Simulation summary

MoTaMg2O6 in P2_1/m, No. 11 by r2SCAN+U → first-order pressure coefficient of the electronic gap -11.8 meV/GPa, calculated volumetric deformation potential of the energy gap 2.16 eV, calculated slope of the minimum direct gap vs. ln(V/V_0) 1.87 eV, relative change in magnetic moment per unit volumetric strain, (dM/M)/(dV/V) 0.19, bulk modulus B 183 GPa